Simulation summary

[r2SCAN+SOC] tetragonal MoTa3 (I4/mmm, tetragonal), (100) face, 6.9 Å film: surface energy per unit area = 2.74 J/m²
[rVV10] tetragonal ordered CoIn0.2Al0.8 (P4/mmm, tetragonal), (110) face, 8.0 Å film (remark: doubtful: it includes the strain energy of another functional's geometry): surface energy per unit area = 1.99 J/m²